Simulation summary

formula  symmetry  case  functional  remark  ΔEf [eV]
MgZnO2  Pmc21  V_{Mg}⁰ center, 32-atom supercell, elemental reference states  LDA  doubtful: it includes the strain energy of another functional's geometry  9.05
Ra2ScWO6  Fm-3m  V_{Ra}⁰ center, 40-atom supercell, elemental reference states  PET-MAD-S 1.6 (machine-learned potential)  -  3.11
Zr6AuSn  Pm-3  Sn_{Zr}⁰ center, 32-atom supercell, elemental reference states  r2SCAN  -  0.38
Pt2NiCu5  Pbam  neutral Pt-on-Ni antisite, 32-atom cell, from the pure elements  r²SCAN+rVV10  -  -0.16
La8SiBi5  I-4  V_{Bi}⁰ center (site 1 of 2), 28-atom supercell, elemental reference states  optPBE-vdW  doubtful: it includes the strain energy of another functional's geometry  3.27
Ge7Si  Pm  V_{Ge}⁰ center (site 2 of 7), supercell size: 32 atoms, chemical potential limit: Si-rich  r2SCAN  -  3.00
La6TaO12  R-3  V_{O}⁰ center (next to 4 La), 38-atom supercell, elemental reference states  SevenNet-0 (machine-learned potential)  -  1.19
EuRhAl4Si2  P4/mmm  V_{Rh}⁰ center, 32-atom supercell, elemental reference states  MACE-MPA-0 (machine-learned potential)  -  3.68
Mn2FePt2Ni7  Cmmm  V_{Ni}⁰ center (next to 2 Fe, 2 Mn and 8 Ni), 24-atom supercell, elemental reference states  HSE06  doubtful: it includes the strain energy of another functional's geometry  2.29
Sr3Ca5  R-3m  neutral Ca vacancy (site 1 of 3), 32-atom cell, Ca-rich  r²SCAN+D3(BJ)  -  1.43
MgCdZn4O6  P3  V_{Zn}⁰ center (site 2 of 2), 36-atom supercell, elemental reference states  LDA  doubtful: it includes the strain energy of another functional's geometry  6.49
Ag2H2OFI  P21  neutral Ag vacancy (7-fold site), 28-atom cell, from the pure elements  PBEsol  -  0.78
W2Se3Te  P3m1  V_{Se}⁰ center (site 3 of 6), 36-atom supercell, elemental reference states  rev-vdW-DF2  -  3.35
Rb2NaAsF6  Fm-3m  V_{As}⁰ center, 40-atom supercell, elemental reference states  PBEsol  doubtful  4.72
HfRuFeGa  F-43m  Fe_{Ru}⁰ center, 32-atom supercell, elemental reference states  PBEsol  -  0.47
Ni3In2Bi  P-6m2  neutral Bi-on-Ni antisite, 36-atom cell, from the pure elements  r2SCAN  -  3.73
Zr3Ta3Al2C4  P3m1  V_{C}⁰ center (site 4 of 4), 36-atom supercell, elemental reference states  MACE-MPA-0 (machine-learned potential)  -  2.29
Li2MgZnN2  R3m  V_{Mg}⁰ center, 24-atom supercell, elemental reference states  r2SCAN  -  4.45
Y3Pt4Ge4  C2/m  neutral Pt vacancy, 33-atom cell, from the pure elements  PBEsol  -  1.89
SrMgInAl2  Imm2  neutral Al-on-Mg antisite, 25-atom cell, from the pure elements  r²SCAN+D3(BJ)  -  0.11
CsNaHgS2  C2/m  neutral Na vacancy, 30-atom cell, from the pure elements  r2SCAN  -  3.41
NaCl-type ScP  -  V_{Sc}⁰ center, supercell size: 32 atoms, chemical potential limit: P-rich  optB88-vdW  doubtful: it includes the strain energy of another functional's geometry  2.97
V2ZnN  P63/mmc  Vac_{V}⁰ center, 32-atom supercell, elemental reference states  PBEsol  -  2.30
Pd6InSb  P-6m2  Sb_{Pd}⁰ center (site 2 of 2), 24-atom supercell, elemental reference states  BLYP  doubtful: it includes the strain energy of another functional's geometry  1.77